Simulation summary

r2SCAN predicts that yttrium-site phosphorus in YAG (YAG) (Ia-3d) has a phosphorus Bader net charge at a total defect charge of +2 of 3.88 e and a phosphorus Bader net charge at a total defect charge of 0 of 2.23 e. r2SCAN predicts that strontium-site phosphorus in tausonite (strontium titanate) has a phosphorus Bader net charge at a total defect charge of +3 of 3.86 e and a phosphorus Bader net charge at a total defect charge of +1 of 2.30 e. r2SCAN predicts that oxygen-site phosphorus in cubic indium oxide has a phosphorus Bader net charge at a total defect charge of +5 of 2.41 e, a phosphorus Bader net charge at a total defect charge of +3 of 1.31 e and a phosphorus Bader net charge at a total defect charge of +1 of -0.02 e. r2SCAN+rVV10 gives a neutral P atom on C's site in 4H-SiC(000-1) with an adlayer of H (A_cell = 0.98 nm²) (remark: a state is metallic, and so sensitive to the k-mesh; charges from the smooth valence density) a Bader charge of the P atom (in the third atomic layer) of -2.01 e and a Bader charge of the P atom (in the fifth atomic layer) of -2.07 e. r2SCAN gives P on Si's site in α-quartz SiO2 (P3221) a phosphorus Bader net charge at a total defect charge of +1 of 3.98 e and a phosphorus Bader net charge at a total defect charge of -1 of 2.42 e. r2SCAN+rVV10 gives P on Sb's site in zinc-blende GaSb (F-43m) a phosphorus Bader net charge at a total defect charge of 0 of -0.85 e. r2SCAN predicts that zirconium-site phosphorus in monoclinic zirconia has a phosphorus Bader net charge at a total defect charge of +1 of 3.85 e and a phosphorus Bader net charge at a total defect charge of -1 of 2.33 e. r2SCAN+rVV10 gives a neutral P atom on C's site in H-covered diamond(001)-2×1 (in-plane supercell area 1.01 nm²) (remark: a carrier lies partly on the slab's underside; includes a rearrangement of the surface) a Bader charge of the P atom (in the top atomic layer) of 1.61 e and a Bader charge of the P atom (in the top atomic layer, without that site's H) of 1.36 e.